With PBEsol+SOC, we obtain for the (0001) surface of Co2Pt3Ni [P-3m1] (6.4 Å film) an electron work function of 5.24 eV.
Calculations on EuGe$_{3}$Pt [#107] with optPBE-vdW yield a maximum atom-resolved spin moment of 6.526 μ_B.
Calculations on the HfPd$_{2}$Sr (110) surface [#123] (7.2 Å film) with BLYP yield a DOS within ~0.2 eV of E$_{F}$ of 0.592 states/eV per atom.
Calculations on Cl substituting for N in Mn6CN2 [P-31m] (1 in 6) with SOGGA yield a DOS within ~0.4 eV of E$_{F}$ of 0.839 states/eV per atom, a spin polarization around the Fermi energy of 12.50 %, a total magnetization of the cell of 41.76 μ_B and a maximum atom-resolved spin moment of 2.542 μ_B.
Calculations on the $\mathrm{Zr_{I}}$[0] defect (3-fold site) in BI$_{12}$Zr$_{6}$ [#148] (38-atom cell) with HISS yield a DOS within ~0.4 eV of E$_{F}$ of 0.148 states/eV per atom.
With DFT (PBEsol), we obtain for a neutral Sb-on-In antisite (next to 1 As and 3 N) in In4NAs2Sb [R3m] (32-atom cell, from the pure elements) an energy of formation of 0.80 eV.
With r2SCAN meta-GGA, we obtain for C$_{2}$Co$_{2}$Sr [#139] a unit-cell edge length a of 3.359 angstrom and a lattice parameter c of 10.86 angstrom.
With HSE06 hybrid DFT, we obtain for CsBiSTe [R3m] a computed width of the largest electronic gap close to E$_{F}$ of 1.872 eV and a computed HOMO-LUMO energy gap ΔE$_{HL}$ of 1.872 eV.
With DFT (PBEsol), we obtain for the $\mathrm{Au_{Zn}}$[0] defect in AuRuZn$_{2}$ [#123] (32-atom cell) a DOS within ~0.4 eV of E$_{F}$ of 0.441 states/eV per atom.
Calculations on the $\mathrm{V_{N}}$[0] defect in Al$_{2}$In$_{2}$NP$_{3}$ [#156] (32-atom cell) with DFT (PBEsol) (remark: doubtful) yield a total magnetization of the cell of 0.259 μ_B and a maximum atom-resolved spin moment of 0.024 μ_B.
Calculations on the (001) surface of Ti2AlO5 [Cmcm] (19.3 Å film) with HSE06 hybrid DFT (remark: doubtful: it includes the strain energy of another functional's geometry) yield a surface formation energy of 1.59 J/m2.
With HSE06 hybrid DFT, we obtain for a slab cut parallel to the (101) plane of Au$_{4}$Fe (about 8 Å thick ({551} on the underlying cubic axes), with Hg for the outermost Au) a computed VBM–CBM gap of 0.00 eV.
Calculations on a neutral Sr vacancy in BaSrSiO4 [P21/m] (28-atom cell, from the pure elements) with MACE-MPA-0 (machine-learned potential) yield an energy of formation of 7.56 eV.
With AM05, we obtain for Ag substituting for Pd in Sc2Pd [Fd-3m] (1 in 8) (remark: doubtful: it includes the strain energy of another functional's geometry) a substitutional energy of 1.31 eV.
Calculations on the $\mathrm{Re_{Li}}$[0] defect in LiNbO3-type LiO$_{3}$Re (40-atom cell, from the pure elements) with r2SCAN+SOC (remark: doubtful: it includes the strain energy of another functional's geometry) yield an energy of formation of 4.47 eV.
Calculations on rutile VO2 [P42/mnm] with HSE06 hybrid DFT yield a maximum atom-resolved spin moment of 1.019 μ_B.
With r2SCAN50, we obtain for the $\mathrm{V_{Co}}$[0] defect in CoK$_{5}$O$_{2}$Se [#123] (36-atom cell) a computed HOMO-LUMO energy gap ΔE$_{HL}$ of 2.747 eV, a total magnetization of the cell of 7 μ_B and a maximum atom-resolved spin moment of 2.095 μ_B.
With r2SCAN meta-GGA, we obtain for the (110) surface of TiVMoCo [P4mm] (4.3 Å film) a surface formation energy of 2.39 J/m2.
Calculations on the $\mathrm{Co_{Pt}}$ defect in Ag$_{3}$Pt [#221] (1 in 8) with r2SCAN meta-GGA (remark: doubtful) yield a DOS within ~0.4 eV of E$_{F}$ of 0.280 states/eV per atom and a spin polarization around the Fermi energy of -6.48 %.
With PBEsol+D3(BJ), we obtain for the $\mathrm{Al_{Pb}}$ defect in orthorhombic Cl$_{3}$CsPb [#62] (25% Al) (remark: doubtful) a total magnetization of the cell of 0.333 μ_B and a maximum atom-resolved spin moment of 0.054 μ_B.
Calculations on the Cr$_{4}$Mo$_{3}$ (110) surface [#139] (6.3 Å film) with DFT (PBEsol) yield an electron work function of 4.79 eV.
With DFT (PBEsol), we obtain for SSc$_{4}$ [#166] a cell volume per atom of 21.9 A^3/atom.
Calculations on Pt2Au [I4/mmm] with HSE06 hybrid DFT yield a DOS within ~0.2 eV of E$_{F}$ of 0.869 states/eV per atom and a mean Fermi velocity ⟨v$_{F}$⟩ of 4.893 10⁵ m/s.
Calculations on Hf substituting for La in LaRh2P2 [Cmme] (1 in 6) with SOGGA11 yield a DOS within ~0.4 eV of E$_{F}$ of 0.509 states/eV per atom.
With r2SCAN+rVV10, we obtain for the Ga$_{2}$Ni$_{2}$Sr (001) surface [#70] (9.4 Å film) a surface formation energy of 1.65 J/m2.
Calculations on the $\mathrm{Bi_{Ta}}$ defect in N$_{2}$TaW [#36] (1 in 8) with DFT (PBEsol) yield a DOS within ~0.4 eV of E$_{F}$ of 0.360 states/eV per atom.
With r2SCAN meta-GGA, we obtain for BaISbSr [#160] an E$_{f}$ of -1.69 eV/atom.
Calculations on Ti3S5Te [P3m1] with r2SCAN+D3(BJ) yield a unit-cell edge length a of 3.453 angstrom and a lattice parameter c of 17.70 angstrom.
Calculations on O$_{4}$TiV [#109] with r2SCAN-L (remark: doubtful: it includes the strain energy of another functional's geometry) yield a ΔH$_{mix}$ relative to VO$_{2}$ (P42/mnm) and TiO$_{2}$ (P42/mnm) of 18.97 meV/atom.
With MS-B86bl, we obtain for the $\mathrm{Ca_{Mg}}$ defect (next to 1 Al, 3 Mg and 12 Zn) in AlMg$_{3}$Zn$_{8}$ [#160] (16.7% Ca) a DOS within ~0.4 eV of E$_{F}$ of 0.317 states/eV per atom.
With HSE03, we obtain for Ag$_{2}$Br$_{4}$Pb [#12] a computed VBM–CBM gap of 3.21 eV.
With optB88-vdW, we obtain for the Ag$_{8}$AuPt$_{2}$ (001) surface [#12] (18.3 Å film) (remark: doubtful: it includes the strain energy of another functional's geometry) a surface formation energy of 1.48 J/m2.